{"formula": "TiN(100) (clean surface)", "case": "reaction LaCp3 → La(C5H5)2* + C5H5* (LaCp3 = tris(cyclopentadienyl)lanthanum) at a full inhibitor layer of aniline (bound by aniline → C6H6N* + ½ H2; 4.5 per nm²), 1.78 nm² cell", "xc": "optB88-vdW//r2SCAN+rVV10", "remark": "not checked against measurements; a surface atom is drawn up, over an unknown barrier; from a constrained structure, not a true saddle; its electronic state is in doubt", "activation barrier (from the adsorbed state) [eV]": 7.97}